trigonal SrGaAs (#156), on the lattice of SrGaSb; HSE; calculated band gap: 0.80 eV
orthorhombic Cs$_{2}$AgAs (#63); r²SCAN; static permittivity: 11.6
hexagonal Mg$_{2}$CoSn (#194), +1% uniaxial strain along [11-20]; SevenNet-0 (machine-learned potential); lowest optical phonon at the zone centre (negative if imaginary): 77.51 cm⁻¹
monoclinic Y$_{2}$Cu$_{3}$Zn (#8); MACE-MPA-0 (machine-learned potential); bulk modulus: 73 GPa
Ta2GaC (R-3m); TM; density of states within about 0.2 eV of the Fermi level: 0.474 states/eV per atom; mean Fermi velocity: 5.024 10⁵ m/s
monoclinic Rb$_{2}$GaScO$_{4}$ (#10); GGA-PBEsol; volume: 13.7 Å³/atom
monoclinic Ba$_{2}$CdB$_{2}$O$_{6}$ (#12); r²SCAN; calculated band gap: 3.96 eV
monoclinic La$_{3}$AgO$_{6}$ (#10); GGA-PBEsol; lowest optical phonon at the zone centre (negative if imaginary): 55.97 cm⁻¹
tetragonal Ag$_{2}$CuAsS$_{4}$ (#82); HSE; calculated smallest direct gap: 1.375 eV
trigonal ZrSnPt$_{3}$Se$_{10}$ (#156), at 6 GPa; r2SCAN+rVV10+SOC; volume: 20.5 Å³/atom
trigonal TaZrVN$_{3}$ (#143); MS2; density of states within about 0.4 eV of the Fermi level: 0.335 states/eV per atom
orthorhombic In$_{2}$BAs$_{2}$Sb (#44); GGA-PBEsol; volume: 24.2 Å³/atom
tetragonal CdPb$_{2}$SeTe$_{2}$ (#119); HSE; calculated smallest direct gap: 1.492 eV
orthorhombic MoZn$_{3}$ (#25); rev-vdW-DF2; density of states within about 0.2 eV of the Fermi level: 0.377 states/eV per atom; mean Fermi velocity: 4.429 10⁵ m/s
YScAu2Ge2 (P3m1); PET-OMat-S (machine-learned potential); elastic constant C44: 53.12 GPa; Poisson's ratio (Hill average): 0.294; longitudinal speed of sound in a polycrystal: 4.092 km/s; transverse speed of sound in a polycrystal: 2.211 km/s; elastic Debye temperature: 270.1 K
SrCaB4C4 (I422); GGA-PBEsol; longitudinal speed of sound in a polycrystal: 8.979 km/s; transverse speed of sound in a polycrystal: 5.415 km/s; elastic Debye temperature: 801.0 K
orthorhombic AtF$_{3}$ (#63); DD-r2SCANH; calculated smallest direct gap: 4.266 eV
TiNiSi4 (P4/mmm), +1.6% biaxial strain in the (100) plane, other dimensions held; SevenNet-0 (machine-learned potential); energy relative to the unstrained cell: 7.111 meV/atom; mean in-plane stress, positive in tension: 4.511 GPa
trigonal Rb$_{2}$LiIrBr$_{6}$ (#164), +1.2% biaxial strain in the (11-20) plane; RS-DDH; calculated band gap: 4.29 eV
trigonal TiSTe (#156); LDA; density of states within about 0.2 eV of the Fermi level: 0.520 states/eV per atom
D022 VNi$_{3}$, +2.25% shear strain between [100] and [001]; GGA-PBEsol; density of states within about 0.2 eV of the Fermi level: 0.661 states/eV per atom; mean Fermi velocity: 2.732 10⁵ m/s; energy relative to the unstrained cell: 2.649 meV/atom; shear stress: 3.498 GPa
N2SeS2O2 (C2/c), at 1 GPa; HSE06+D3(BJ) (remark: without LO-TO splitting); top optical phonon: 1273 cm-1
Mg6Ti2NbPb3 (C2/m); r2SCAN+SOC; density of states within about 0.4 eV of the Fermi level: 0.608 states/eV per atom
tetragonal Co$_{3}$AsTe$_{4}$ (#121); GGA-PBEsol; lowest optical phonon at the zone centre (negative if imaginary): 22.45 cm⁻¹